Calculations on BaCuSb (P6_3/mmc, no. 194) with HSE06 with spin–orbit coupling yield a undoped conductivity over relaxation time (300 K) of 1.6 ×10¹⁸ per Ω m s, a undoped conductivity over relaxation time (600 K) of 3.6 ×10¹⁸ per Ω m s and a undoped conductivity over relaxation time (900 K) of 6.2 ×10¹⁸ per Ω m s.